formula; case; theory; remark; thermochemical threshold energy at 0 K [eV]
gas-phase ion-pair formation e⁻ + GaBr3(NHMe2) → GaBr2(NHMe2)⁺ + Br⁻ + e⁻; -; B2GP-PLYP-D3(BJ)//ωB97X-D3(BJ); not checked against measurements; 6.90
the gas-phase ion-pair formation e⁻ + LaHEt2 → LaEt2⁺ + H⁻ + e⁻; -; B2GP-PLYP-D3(BJ)//ωB97X-D3(BJ); not checked against measurements; 7.03
gas-phase dissociative electron attachment e⁻ + TeMe → Te⁻ + CH3; -; ωB97M-V//ωB97X-D3(BJ); not checked against measurements; 0.36
dissociative electron attachment to gas-phase FeF2(CO)4 producing FeF2(CO)3⁻ and CO; -; B2GP-PLYP-D3(BJ)//ωB97X-D3(BJ); "not checked against measurements; a ground state's spin is unsure; spin-contaminated"; -2.09
the gas-phase dissociative electron attachment e⁻ + PH2(NMe2) → PH(NMe2)⁻ + H; -; r2SCAN-D4//ωB97X-D3(BJ); not checked against measurements; 2.35
dissociative (e,2e) reaction of gas-phase BCl2(OH) leading to neutral BCl(OH) and the Cl⁺ ion; -; PBE0-D3(BJ)//ωB97X-D3(BJ); not checked against measurements; 18.04
the gas-phase dissociative electron attachment e⁻ + MnMe(CO)4 → Mn(CO)4 + CH3⁻; -; r2SCAN-D4//ωB97X-D3(BJ); "not checked against measurements; a ground state's spin is unsure"; 2.18
CF3C(O)CF2⁺ + F + 2e⁻ channel in electron ionization of gaseous (CF3)2CO; parent molecule: hexafluoroacetone; ωB97M-V//ωB97X-D3(BJ); -; 14.21
the gas-phase dissociative electron attachment e⁻ + SnF4 → SnF3 + F⁻; -; B2GP-PLYP-D3(BJ)//ωB97X-D3(BJ); not checked against measurements; 1.14
dissociative (e,2e) reaction of gas-phase HfFCl3 leading to neutral HfFCl2 and the Cl⁺ ion; -; B2GP-PLYP-D3(BJ)//ωB97X-D3(BJ); not checked against measurements; 18.15
gas-phase dissociative ionization e⁻ + AlCl3(SMe2) → AlCl2(SMe2) + Cl⁺ + 2 e⁻; -; ωB97M-V//ωB97X-D3(BJ); not checked against measurements; 18.34
gas-phase dissociative ionization e⁻ + AlMe2(dmae) → AlMe(dmae) + CH3⁺ + 2 e⁻; dmae: 2-dimethylaminoethoxo; PBE0-D3(BJ)//ωB97X-D3(BJ); not checked against measurements; 13.54
the gas-phase dissociative ionization e⁻ + ZnEt2(OH2) → ZnEt(OH2) + C2H5⁺ + 2 e⁻; -; r2SCAN-D4//ωB97X-D3(BJ); not checked against measurements; 10.94
the gas-phase dissociative electron attachment e⁻ + Co(SiH3)(CO)3 → Co(SiH3)(CO)2⁻ + CO; -; PBE0-D3(BJ)//ωB97X-D3(BJ); "not checked against measurements; the double hybrid and the other functionals disagree"; -0.44
dissociative (e,2e) reaction of gas-phase CF2BrI leading to neutral CFBrI and the F⁺ ion; -; r2SCAN-D4//ωB97X-D3(BJ); -; 22.17
ion-pair production in the gas phase (e + TaOF2 → TaF2⁺ + O⁻ + e); -; CCSD(T)//ωB97X-D3(BJ); not checked against measurements; 14.73